Computed values

crystal; symmetry; system; functional; remark; result
m-zirconia; -; oxygen-site chlorine, charge +2, spin 1/2, on the O site with 3 Zr at a mean 2.09 Å, about C1 symmetry, nucleus: Zr with 6 O at 2.03 to 2.20 Å and 1 Cl at 2.48 Å, 4.2 Å from the atom with the most spin; DD-PBE0 on HSE06 geometries; this charge is never the stable one; "quadrupole interaction constant eQV_zz/h for zirconium-91 -30.4 MHz; site spin magnetisation (Voronoi-cell integration) 0.000 electrons"
HZO; Pc, No. 7; oxygen vacancy, polar orthorhombic phase, Hf and Zr in alternate (001) planes, charge -1, spin 1/2, on the O site with 2 Hf and 2 Zr at a mean 2.19 Å, about C1 symmetry, nucleus: Zr with 6 O at 2.10 to 2.26 Å, 3.33 Å from the atom with the most spin; hybrid DFT (HSE06); not checked against measurements; "quadrupole interaction constant eQV_zz/h for zirconium-91 -35.2 MHz; asymmetry of the EFG tensor 0.37"
ZrSiO4; I41/amd; vacancy of Si, charge -3, spin 1/2, about Cs symmetry, nucleus: Zr with 8 O at 1.91 to 2.37 Å, 4.52 Å from the atom with the most spin; DD-PBE0 on HSE06 geometries; "this charge is never the stable one; the sign means little, as η is near 1"; quadrupole interaction constant eQV_zz/h for zirconium-91 -43.9 MHz
alpha-alumina; R3̄c, No. 167; aluminum-site zirconium, charge -1, spin 1, about C3 symmetry, nucleus: Zr with 6 O at 2.12 to 2.23 Å, part of the defect and with the most spin; r2SCAN on HSE06 geometries; not checked against measurements; quadrupole interaction constant eQV_zz/h for zirconium-91 -62.5 MHz